With PBE+D4, we obtain for the (11-20) surface plane of Cd2HgS2Se in No. 156 (6.3 Å film) an E_vac − E_VBM of 5.60 eV.

With HSE06@PBE, we obtain for the (100) surface plane of Ga2InPAs2 in No. 44 (6.1 Å film) an E_vac − E_VBM of 5.54 eV.

With PBEsol, we obtain for the (010) surface of HfZrO4 in Pc (10.5 Å film) an E_vac − E_VBM of 7.24 eV.

Calculations on the (10-10) surface plane of 2H-SiC (10.7 Å film, hydrogen-capped) with PBE yield an E_vac − E_VBM of 4.95 eV.

With WC, we obtain for the (001) surface plane of tetragonal WPbO4 (8.9 Å film) an E_vac − E_VBM of 6.90 eV.

Calculations on the (001) surface plane of Si (16.3 Å film, hydrogen-capped) with PBE yield an E_vac − E_VBM of 4.87 eV.

Calculations on the (100) surface plane of tetragonal LaOCl in No. 129 (4.1 Å film) with PBE+D3(BJ) yield an E_vac − E_VBM of 6.93 eV.

Calculations on the (11-20) surface plane of Al2GaP3 in No. 156 (7.7 Å film) with r²SCAN yield an E_vac − E_VBM of 5.89 eV.